r2SCAN meta-GGA predicts that Hg2Ga3AlIn2 (space group Immm) (remark: doubtful) has a mean distance to the closest neighbouring atom of 2.927 Å.
HSE06 hybrid DFT predicts that titanite-type CaGe2O5 (space group C2/c) (+5.4% shear strain between [100] and [010]) has a mean distance to the closest neighbouring atom of 1.835 Å, a distance from calcium to the closest atom in its first coordination shell of 2.287 Å and a d_max from Ca to its first coordination shell of 2.559 Å.
r2SCAN meta-GGA gives TiTa7 (space group P4/mmm, tetragonal) (using the TiW7 cell parameters) a mean distance to the closest neighbouring atom of 2.741 Å and an average Ta-site bond length (8 nearest neighbors) of 2.743 Å.
HSE06 hybrid DFT gives AgGaSe2O8 (space group C2/m, monoclinic) (uniaxial ε_[001] = +3.6%, ε⊥ = 0) a mean distance to the closest neighbouring atom of 1.720 Å, a distance from gallium to the closest atom in its first coordination shell of 1.925 Å and a d_max from Ga to its first coordination shell of 2.007 Å.
DFT (PBEsol) gives Ti2CoMg (space group F-43m, cubic) (using the Mn2CoMg cell parameters) a mean distance to the closest neighbouring atom of 2.523 Å and an average Ti-site bond length (8 nearest neighbors) of 2.523 Å.
r2SCAN meta-GGA gives ZrTi3Si3Ge (space group Pm, monoclinic) (sheared by +3.6% between the [100] and [010] axes) a mean distance to the closest neighbouring atom of 2.507 Å, a distance from silicon to the closest atom in its first coordination shell of 2.373 Å and a d_max from Si to its first coordination shell of 2.918 Å.
DFT (PBEsol) gives a 2D form of ordered As2S1.5Te1.5 (+3% in-plane biaxial strain) a mean distance to the closest neighbouring atom of 2.533 Å, a z_max − z_min of the atomic positions of 6.542 Å, a distance from arsenic to the closest atom in its first coordination shell of 2.319 Å and a d_max from As to its first coordination shell of 3.282 Å.
r2SCAN+D3(BJ) gives C8H8OS2 (space group P-1, triclinic) ((001) biaxial strain, ε∥ = +1.5%, ε⊥ = 0) a mean distance to the closest neighbouring atom of 1.213 Å, a distance from carbon to the closest atom in its first coordination shell of 1.088 Å and a d_max from C to its first coordination shell of 1.504 Å.
r2SCAN meta-GGA predicts that GaVO4 (space group C2/m, monoclinic) (using the GaNbO4 cell parameters) has a mean distance to the closest neighbouring atom of 1.823 Å and an average V-site bond length (6 nearest neighbors) of 2.000 Å.
r2SCAN meta-GGA predicts that Tl2SnBr6 (space group Fm-3m, cubic) (using the Tl2SnCl6 cell parameters) has a mean distance to the closest neighbouring atom of 2.783 Å and a mean first-shell distance at the Br site of 2.568 Å.
HSE06+D3 predicts that In3Al3Se2Te4 (space group Cm) (+1% biaxial strain in the (001) plane, other dimensions held) has a mean distance to the closest neighbouring atom of 2.634 Å, a distance from aluminum to the closest atom in its first coordination shell of 2.507 Å and a d_max from Al to its first coordination shell of 2.729 Å.
DFT (PBEsol) predicts that BaSrZr2O6 (space group R3m, rhombohedral) (at 15 GPa) (remark: doubtful: the cell's symmetry or starting geometry may have kept it from a lower structure) has a mean distance to the closest neighbouring atom of 2.188 Å, a distance from strontium to the closest atom in its first coordination shell of 2.841 Å and a d_max from Sr to its first coordination shell of 2.841 Å.
r2SCAN meta-GGA gives CaCrF6 (space group R-3m, rhombohedral) (using the SrCrF6 cell parameters) a mean distance to the closest neighbouring atom of 1.938 Å and an average Ca-site bond length (12 nearest neighbors) of 2.686 Å.
HSE06+D3 gives α-WCl6 (sheared by +6.75% between the [1-100] and [11-20] axes) a mean distance to the closest neighbouring atom of 2.279 Å, a distance from chlorine to the closest atom in its first coordination shell of 2.278 Å and a d_max from Cl to its first coordination shell of 2.281 Å.
r2SCAN meta-GGA predicts that Cu2CoS3 (space group Pmmn, orthorhombic) (uniaxial ε_[001] = +1%, ε⊥ = 0) has a mean distance to the closest neighbouring atom of 2.154 Å, a distance from copper to the closest atom in its first coordination shell of 2.239 Å and a d_max from Cu to its first coordination shell of 2.301 Å.
r2SCAN meta-GGA predicts that Mo4AlGeC2 (space group P-6m2, hexagonal) ((10-10) biaxial strain, ε∥ = +2.4%, ε⊥ = 0) has a mean distance to the closest neighbouring atom of 2.290 Å, a distance from molybdenum to the closest atom in its first coordination shell of 2.114 Å and a d_max from Mo to its first coordination shell of 2.155 Å.
r2SCAN meta-GGA gives Ni3Mg (space group I4/mmm, tetragonal) (using the Pd3Mg cell parameters) a mean distance to the closest neighbouring atom of 2.775 Å and an average Ni-site bond length (12 nearest neighbors) of 2.785 Å.
r2SCAN meta-GGA predicts that D023 MnPd3 (space group I4/mmm) (-4.5% biaxial strain in the (001) plane, other dimensions held) has a mean distance to the closest neighbouring atom of 2.645 Å, a distance from manganese to the closest atom in its first coordination shell of 2.645 Å and a d_max from Mn to its first coordination shell of 2.717 Å.
r2SCAN meta-GGA predicts that WO3 (space group P-421m, tetragonal) (sheared by +3% between the [110] and [001] axes) has a mean distance to the closest neighbouring atom of 1.798 Å, a distance from oxygen to the closest atom in its first coordination shell of 1.775 Å and a d_max from O to its first coordination shell of 2.015 Å.
r2SCAN meta-GGA predicts that Zr2Te (space group Cmcm, orthorhombic) ((010) biaxial strain, ε∥ = +3%, ε⊥ = 0) has a mean distance to the closest neighbouring atom of 3.053 Å, a distance from zirconium to the closest atom in its first coordination shell of 3.026 Å and a d_max from Zr to its first coordination shell of 3.285 Å.
r2SCAN meta-GGA predicts that Sc5Co (space group C2/m, monoclinic) ((001) biaxial strain, ε∥ = +1%, ε⊥ = 0) has a mean distance to the closest neighbouring atom of 2.782 Å, a distance from cobalt to the closest atom in its first coordination shell of 2.634 Å and a d_max from Co to its first coordination shell of 2.816 Å.
r2SCAN meta-GGA predicts that Sr2HfZrSb4 (space group P2/m, monoclinic) (using the Ca2HfZrSb4 cell parameters) has a mean distance to the closest neighbouring atom of 2.974 Å and an average Sr-site bond length (6 nearest neighbors) of 3.199 Å.
r2SCAN meta-GGA predicts that Y8Pd (space group P-62m, hexagonal) ((0001) biaxial strain, ε∥ = -2.4%, ε⊥ = 0) has a mean distance to the closest neighbouring atom of 3.142 Å, a distance from yttrium to the closest atom in its first coordination shell of 2.895 Å and a d_max from Y to its first coordination shell of 3.745 Å.
r2SCAN+D3(BJ) predicts that V3ZrS8 (space group R-3m, rhombohedral) (using the Hf3ZrS8 cell parameters) has a mean distance to the closest neighbouring atom of 2.454 Å and an average V-site bond length (6 nearest neighbors) of 2.445 Å.
HSE06 hybrid DFT gives Ga2InPAs2 (space group P3m1) (+3% biaxial strain in the (0001) plane, other dimensions held) a mean distance to the closest neighbouring atom of 2.485 Å, a distance from arsenic to the closest atom in its first coordination shell of 2.483 Å and a d_max from As to its first coordination shell of 2.662 Å.
DFT (PBEsol) predicts that RuFeCo4 (space group Pmmm, orthorhombic) (using the RuFeIr4 cell parameters) has a mean distance to the closest neighbouring atom of 2.656 Å and an average Co-site bond length (12 nearest neighbors) of 2.670 Å.
HSE06 hybrid DFT gives Cu2GeSe3 (space group Cmc21, orthorhombic) ((010) biaxial strain, ε∥ = -1.5%, ε⊥ = 0) a mean distance to the closest neighbouring atom of 2.362 Å, a distance from copper to the closest atom in its first coordination shell of 2.392 Å and a d_max from Cu to its first coordination shell of 2.419 Å.
r2SCAN+D3(BJ) predicts that Ti3S3SeTe2 (space group Cm, monoclinic) (using the Mo3S3SeTe2 cell parameters) has a mean distance to the closest neighbouring atom of 2.469 Å and an average Ti-site bond length (6 nearest neighbors) of 2.537 Å.
r2SCAN meta-GGA predicts that V5Co (space group Cmmm, orthorhombic) ((001) biaxial strain, ε∥ = +1.5%, ε⊥ = 0) has a mean distance to the closest neighbouring atom of 2.546 Å, a distance from cobalt to the closest atom in its first coordination shell of 2.533 Å and a d_max from Co to its first coordination shell of 2.560 Å.
r2SCAN meta-GGA gives ordered GaP0.8Sb0.2 (space group R3m, rhombohedral) (using the Al5P4Sb cell parameters) a mean distance to the closest neighbouring atom of 2.390 Å and an average Ga-site bond length (4 nearest neighbors) of 2.433 Å.
r2SCAN meta-GGA predicts that Nb6Cr2Sn (space group Imm2, orthorhombic) ((001) biaxial strain, ε∥ = +3%, ε⊥ = 0) has a mean distance to the closest neighbouring atom of 2.729 Å, a distance from niobium to the closest atom in its first coordination shell of 2.623 Å and a d_max from Nb to its first coordination shell of 3.453 Å.
r2SCAN meta-GGA gives ordered Ba0.25Sr0.75O2 (space group Pmm2, orthorhombic) (sheared by +3.38% between the [001] and [100] axes) a mean distance to the closest neighbouring atom of 1.845 Å, a distance from oxygen to the closest atom in its first coordination shell of 1.498 Å and a d_max from O to its first coordination shell of 1.515 Å.